Q: What does rev-vdW-DF2 give for the reaction Ru(EtCp)2(g) + 5/2 CH3OH(g) → Ru(s) + 7 C2H4(g) + 5/2 CO(g) (remark: this method missed its lab check, putting depositions too far uphill)?
A: The reaction energy from total electronic energies is 6.31 eV, the Gibbs free energy change at 200 °C for gaseous reactants and products each at 1 bar is 0.93 eV, the Gibbs free energy change at 300 °C for gaseous reactants and products each at 1 bar is -0.06 eV and the Gibbs free energy change at 400 °C for gaseous reactants and products each at 1 bar is -1.04 eV.

Q: What does rev-vdW-DF2 give for the reaction 2 MoOCl3(g) + 2 SiH4(g) → Mo(s) + MoO2Cl2(g) + 2 SiCl2(g) + 4 H2(g) (remark: this method missed its lab check, putting depositions too far uphill)?
A: The reaction energy from total electronic energies is -0.06 eV, the Gibbs free energy change at 200 °C for gaseous reactants and products each at 1 bar is -1.77 eV, the Gibbs free energy change at 300 °C for gaseous reactants and products each at 1 bar is -2.09 eV and the Gibbs free energy change at 400 °C for gaseous reactants and products each at 1 bar is -2.41 eV.

Task: estimate the optB88-vdW//rev-vdW-DF2 result for the reaction Rh(acac)(cod)(g) → Rh(s) + CH2CO(g) + 5 C2H2(g) + CO(g) + 7/2 H2(g) (acac: acetylacetonate, cod: 1,5-cyclooctadiene) (remark: this method missed its lab check, putting depositions too far uphill).
Answer: reaction energy from total electronic energies 15.23 eV, Gibbs free energy change at 200 °C for gaseous reactants and products each at 1 bar 6.66 eV, Gibbs free energy change at 300 °C for gaseous reactants and products each at 1 bar 5.16 eV and Gibbs free energy change at 400 °C for gaseous reactants and products each at 1 bar 3.66 eV

Task: estimate the RPBE//rev-vdW-DF2 result for the reaction Ir(EtCp)(CO)2(g) → Ir(s) + cyclo[C(CHCH3)CHCHCHCH](g) + 2 CO(g) + 1/2 H2(g) (remark: this method missed its lab check, putting depositions too far uphill).
Answer: reaction energy from total electronic energies 2.29 eV, Gibbs free energy change at 200 °C for gaseous reactants and products each at 1 bar 0.26 eV, Gibbs free energy change at 300 °C for gaseous reactants and products each at 1 bar -0.11 eV and Gibbs free energy change at 400 °C for gaseous reactants and products each at 1 bar -0.47 eV

Task: estimate the r²SCAN+rVV10//rev-vdW-DF2 result for the heterogeneous reaction Ni(CO)₄(gas) + Si₂H₆(gas) → NiSi₂(solid) + 4 CO(gas) + 3 H₂(gas) (remark: this method missed its lab check, putting depositions too far uphill).
Answer: reaction energy from total electronic energies 1.41 eV, Gibbs free energy change at 200 °C for gaseous reactants and products each at 1 bar -1.74 eV, Gibbs free energy change at 300 °C for gaseous reactants and products each at 1 bar -2.34 eV and Gibbs free energy change at 400 °C for gaseous reactants and products each at 1 bar -2.93 eV